Cu15B16HSe31S (P1)
functional: r²SCANh
mean atomic volume: 16.7 Å^3/atom

Bi(OH)2F (P2_1/m)
functional: r²SCAN+D4
mean atomic volume: 10.7 Å^3/atom

Fe4CoGa4 (I4/mmm)
functional: DFT (r2SCAN)
mean atomic volume: 12.9 Å^3/atom

Cs4Li3AlAs2Te2 (Pccm)
functional: r²SCAN+rVV10
mean atomic volume: 31.4 Å^3/atom